HgSiBi2 (P3m1, #156) (external pressure of 1.5 GPa) was studied in PBEsol, where its lattice parameter a equals 4.492 Å, its cell parameter along the c axis equals 7.496 Å, its ρ equals 8.199 g cm⁻³, its average distance from each atom to its closest neighbor equals 2.709 Å, its minimum distance from Hg to its nearest neighbors equals 2.782 Å and its longest Hg bond length in the first coordination shell equals 2.868 Å.